compound  case  method  remark  result
gaseous SeO2Br2  name: dibromodioxoselenium  CCSD(T)//ωB97X-D3(BJ)  not checked against measurements  vertical ionisation energy (VIE) 11.61 eV; vertical electron affinity 2.35 eV; adiabatic electron affinity (AEA) 3.68 eV; first VDE of the corresponding monoanion 4.42 eV
gaseous B(O)Me  name: methyloxoboron  r2SCAN-D4//ωB97X-D3(BJ)  not checked against measurements  vertical ionisation energy (VIE) 12.35 eV; AIE 11.87 eV
gaseous HfF4(SMe2)  name: (dimethyl sulfide)tetrafluorohafnium  r2SCAN-D4//ωB97X-D3(BJ)  not checked against measurements  vertical ionisation energy (VIE) 9.95 eV; adiabatic ionization energy (cation is a weakly bound complex of fragments) 8.89 eV; AEA (anion consists of loosely bound fragments) 0.82 eV; E(neutral) − E(anion) at the optimised anion geometry (weakly bound fragments) 4.31 eV
gaseous HfF  name: hafnium monofluoride  PBE0-D3(BJ)//ωB97X-D3(BJ)  not checked against measurements  vertical ionisation energy (VIE) 7.22 eV; AIE 7.12 eV; vertical electron affinity 0.23 eV
gaseous Mo(CO)5(CNMe)  name: pentacarbonyl(methyl isocyanide)molybdenum  ωB97M-V//ωB97X-D3(BJ)  far from the other functionals  vertical ionisation energy (VIE) 7.49 eV
gaseous Ru(NH3)  name: ammineruthenium  PBE0-D3(BJ)//ωB97X-D3(BJ)  not checked against measurements; a ground state's spin is unsure  vertical ionisation energy (VIE) 5.81 eV; AIE 5.67 eV; vertical electron affinity 0.43 eV; AEA (anion consists of loosely bound fragments) 0.62 eV
gaseous CoCl2  name: cobalt dichloride  ωB97M-V//ωB97X-D3(BJ)  not checked against measurements  vertical ionisation energy (VIE) 10.92 eV; AIE 10.82 eV; vertical electron affinity 2.46 eV; adiabatic electron affinity (AEA) 2.53 eV; first VDE of the corresponding monoanion 2.77 eV
gaseous GeMe3I  name: iodotrimethylgermane  ωB97M-V//ωB97X-D3(BJ)  not checked against measurements  vertical ionisation energy (VIE) 8.95 eV; AIE 8.62 eV; AEA (anion consists of loosely bound fragments) 0.19 eV
gaseous MoHF  name: fluorohydridomolybdenum  r2SCAN-D4//ωB97X-D3(BJ)  not checked against measurements  vertical ionisation energy (VIE) 8.78 eV; AIE 8.70 eV; vertical electron affinity 0.54 eV; adiabatic electron affinity (AEA) 1.23 eV
gaseous RuOBr  name: bromooxoruthenium  ωB97M-V//ωB97X-D3(BJ)  not checked against measurements; a ground state's spin is unsure; lacks the spin-orbit correction  vertical ionisation energy (VIE) 9.54 eV
gaseous Ga(MeCp)Me2  name: dimethyl(methylcyclopentadienyl)gallium  PBE0-D3(BJ)//ωB97X-D3(BJ)  not checked against measurements  vertical ionisation energy (VIE) 7.92 eV; AIE 7.32 eV; adiabatic electron affinity (AEA) 0.15 eV; first VDE of the corresponding monoanion 1.17 eV
gaseous PHBr2  name: dibromophosphine  B2GP-PLYP-D3(BJ)//ωB97X-D3(BJ)  -  vertical ionisation energy (VIE) 9.75 eV
gaseous W(O)H  name: hydridooxotungsten  CCSD(T)//ωB97X-D3(BJ)  not checked against measurements  vertical ionisation energy (VIE) 8.24 eV; AIE 7.81 eV; vertical electron affinity 1.47 eV; adiabatic electron affinity (AEA) 1.52 eV; first VDE of the corresponding monoanion 1.51 eV
gaseous NiI(NH2)  name: amidoiodonickel  B2GP-PLYP-D3(BJ)//ωB97X-D3(BJ)  not checked against measurements  vertical ionisation energy (VIE) 9.11 eV; adiabatic electron affinity (AEA) 2.77 eV
gaseous Sb(OMe)3  name: trimethoxoantimony  ωB97M-V//ωB97X-D3(BJ)  not checked against measurements  vertical ionisation energy (VIE) 9.82 eV; AIE 9.13 eV; adiabatic electron affinity (AEA) 0.22 eV; first VDE of the corresponding monoanion 2.07 eV
gaseous ScBr  name: scandium monobromide  r2SCAN-D4//ωB97X-D3(BJ)  not checked against measurements; a ground state's spin is unsure  vertical ionisation energy (VIE) 6.58 eV; AIE 6.54 eV; vertical electron affinity 0.98 eV; adiabatic electron affinity (AEA) 1.02 eV
gaseous C3H6  name: propene  CCSD(T)//ωB97X-D3(BJ)  -  vertical ionisation energy (VIE) 10.04 eV; AIE 9.69 eV
gaseous AlMe2(OH2)  name: aquadimethylaluminium  PBE0-D3(BJ)//ωB97X-D3(BJ)  not checked against measurements  vertical ionisation energy (VIE) 6.13 eV; AIE 5.02 eV; vertical electron affinity 0.22 eV; AEA (anion consists of loosely bound fragments) 0.75 eV; E(neutral) − E(anion) at the optimised anion geometry (weakly bound fragments) 1.46 eV
gaseous Mo(CO)(PH3)  name: carbonyl(phosphine)molybdenum  CCSD(T)//ωB97X-D3(BJ)  not checked against measurements; a ground state's spin is unsure; the neutral has a lower form  vertical ionisation energy (VIE) 6.62 eV; vertical electron affinity 0.87 eV; adiabatic electron affinity EA_ad (anion undergoes rearrangement) 2.36 eV
gaseous FNO2  name: nitryl fluoride  B2GP-PLYP-D3(BJ)//ωB97X-D3(BJ)  not checked against measurements  vertical ionisation energy (VIE) 13.55 eV; adiabatic ionization energy (cation is a weakly bound complex of fragments) 11.62 eV; EA (adiabatic, highly elongated anion geometry) 1.85 eV; VDE (pronounced bond lengthening in the anion) 3.95 eV
gaseous Sn(OAc)2  name: bis(acetato)tin  B2GP-PLYP-D3(BJ)//ωB97X-D3(BJ)  not checked against measurements  vertical ionisation energy (VIE) 9.24 eV; AIE 8.79 eV; adiabatic electron affinity EA_ad (anion undergoes rearrangement) 0.72 eV; VDE (rearranged anion) 1.72 eV
gaseous Zn(NCO)  name: (isocyanato)zinc  ωB97M-V//ωB97X-D3(BJ)  not checked against measurements  vertical ionisation energy (VIE) 9.14 eV; AIE 8.87 eV; vertical electron affinity 1.96 eV; adiabatic electron affinity (AEA) 2.26 eV; first VDE of the corresponding monoanion 2.77 eV
gaseous CoF(CO)2  name: dicarbonylfluorocobalt  r2SCAN-D4//ωB97X-D3(BJ)  not checked against measurements  vertical ionisation energy (VIE) 9.48 eV; AIE 9.07 eV; adiabatic electron affinity (AEA) 2.06 eV; first VDE of the corresponding monoanion 2.16 eV
gaseous SiH2(NH2)  name: amidodihydridosilicon  B2GP-PLYP-D3(BJ)//ωB97X-D3(BJ)  not checked against measurements  vertical ionisation energy (VIE) 7.55 eV; AIE 6.62 eV; vertical electron affinity 0.12 eV; adiabatic electron affinity (AEA) 0.85 eV; first VDE of the corresponding monoanion 1.60 eV